When Mg3/H-Si(111), with one H on every top Si atom (lowest-lying isomer found, unreacted with the support) is calculated with r2SCAN+rVV10 (remark: this method missed its lab check), the cluster binding energy per atom vs. separated adatoms on the surface (positive = bound) is 0.28 eV, the dissociation energy for loss of one atom as an isolated adatom is 0.64 eV, the per-atom energy with the bulk metal as zero is 1.43 eV and the mean adsorption energy per atom relative to free atoms (positive = exothermic) is 0.39 eV.

We ran r2SCAN+rVV10 on In_2 cluster on the bare TiN(111) surface with Ti as the outermost layer (lowest-lying isomer found, unreacted with the support) (remark: this method missed its lab check; the program warned about an electronic state; the slab's magnetism may be an artefact) and found that its cluster binding energy per atom vs. separated adatoms on the surface (positive = bound) is 0.10 eV, its dissociation energy for loss of one atom as an isolated adatom is 0.20 eV and its mean adsorption energy per atom relative to free atoms (positive = exothermic) is 3.37 eV.